reactant-side complex (gas-phase protolysis, W(OH)2Cl4 + H2O → W(OH)3Cl3 + HCl), singlet
functional: ωB97X-D3(BJ)
W-Cl distance (bond that the reaction breaks): 2.39 Å
W-Cl Mayer bond order (bond that the reaction breaks): 0.89
H-O distance (bond that the reaction breaks): 0.97 Å
H-O Mayer bond order (bond that the reaction breaks): 0.97
W-O distance (bond that the reaction forms): 3.79 Å
W-O Mayer bond order (bond that the reaction forms): 0.03

vapor-phase conversion of WCl6 and GeH4 into WHCl5 and GeH3Cl by exchange of ligands
functional: ωB97X-D3(BJ)
W-Cl distance (reacting bond in the first reactant): 2.27 Å
W-Cl Mayer bond order (reacting bond in the first reactant): 1.17
Hirshfeld charge on the W in the first reactant: 0.57 e
Ge-H distance (reacting bond in the second reactant): 1.53 Å
Ge-H Mayer bond order (reacting bond in the second reactant): 0.96
Hirshfeld charge on the Ge in the second reactant: 0.24 e

transition state for the gas-phase ligand-exchange reaction WO2Cl2 + SiH(CH3)3 → WH(O)2Cl + SiCl(CH3)3, singlet path
functional: ωB97X-D3(BJ)
W-Cl distance (breaking bond): 2.46 Å
W-Cl Mayer bond order (breaking bond): 0.61
Si-H distance (breaking bond): 1.75 Å
Si-H Mayer bond order (breaking bond): 0.37
W-H distance (forming bond): 1.77 Å
W-H Mayer bond order (forming bond): 0.52

vapor-phase conversion of WH2Cl4 and AlH3 into WH3Cl3 and AlH2Cl by exchange of ligands
functional: ωB97X-D3(BJ)
W-Cl distance (reacting bond in the first reactant): 2.29 Å
W-Cl Mayer bond order (reacting bond in the first reactant): 1.09
Hirshfeld charge on the W in the first reactant: 0.48 e
Al-H distance (reacting bond in the second reactant): 1.59 Å
Al-H Mayer bond order (reacting bond in the second reactant): 0.95
Hirshfeld charge on the Al in the second reactant: 0.49 e

post-reactive complex in the gas-phase reaction of WH2Cl4 with H2 to give WH3Cl3 and HCl, singlet
functional: ωB97X-V
W-Cl distance (bond that the reaction breaks): 3.90 Å
W-Cl Mayer bond order (bond that the reaction breaks): 0.06
H-H distance (bond that the reaction breaks): 3.23 Å
H-H Mayer bond order (bond that the reaction breaks): 0.00
W-H distance (bond that the reaction forms): 1.66 Å
W-H Mayer bond order (bond that the reaction forms): 0.90